Computed values

| Crystal | Symmetry | System | Theory | Remark | Result |
|---|---|---|---|---|---|
| 3C-SiC | F-43m | S on C's site | DD-RSH-CAM | this charge state isn't settled | nearest-neighbour distance dNN of S (neighbour: Si), charge +1 2.19 Å; S dopant offset from the lattice site at q = +1 0.01 Å |
| HfSiO4 | I41/amd, no. 141 | S replacing O | DD-RSH-CAM | - | nearest-neighbour distance dNN of S (neighbour: Si), charge -2 2.35 Å; S dopant offset from the lattice site at q = -2 0.25 Å |